HSE06 on r2SCAN geometries run on low-density a-InGaZnO4 model with ρ = 5.53 g·cm⁻³, O atom (bonded to 3 In and 1 Ga at 2.00 to 2.26 Å), defect-free, quenched sample 3 (remark: such values missed their lab check; a learned potential made the glass) finished: nuclear quadrupole coupling constant C_Q of ¹⁷O = -2.70 MHz